TASK predicts that Ga on Si's site near the interface of SiO2 on the polar faces of GaN (2.0 Å into the amorphous SiO2 from interface 2, the N face, (000-1), of GaN against SiO2, at a site bonded to 1 N + 3 O) (remark: one site in one model; shallow levels aren't counted) has a lowest-energy charge state with the Fermi level at the GaN valence band edge of 0.00 e and an equilibrium charge state with EF at the conduction band edge of GaN of -1 e. TASK gives a Ga dangling bond (backed by three N) with added F near the interface of Si3N4 on the polar faces of GaN (0.6 Å into the GaN from interface 1, the Ga face, (0001), of GaN against Si3N4) (remark: one site in one model; shallow levels aren't counted; a lower structure may be missing; the passivant also bonds to other atoms; the carrier is trapped on other atoms nearby) a lowest-energy charge state with the Fermi level at the GaN valence band edge of 2 e and an equilibrium charge state with EF at the conduction band edge of GaN of 0.00 e. HSE06 predicts that near-interface O vacancy in HfO2/GaN(0001) (interface 2, GaN (000-1) (N face)/amorphous HfO2, d = 1.5 Å into the HfO2, site bonded to 3 Hf atoms) (remark: one site in one model; shallow levels aren't counted; a nearby site is lower; a lower state of another sort isn't counted; the defect moves or rebonds away from this site; a lower structure may be missing) has a lowest-energy charge state with the Fermi level at the GaN valence band edge of 2 e and an equilibrium charge state with EF at the conduction band edge of GaN of 0.00 e.